Cu_In + H near the interface of amorphous HfO2 on amorphous In2O3, 3.2 Å into the a-In2O3 from interface 1 | HSE06 (remark: one site in one model; its depth differs with its charge; this method missed its lab check) | 63Cu isotropic hyperfine interaction at the main spin-bearing atom, charge state 0 -333.4 MHz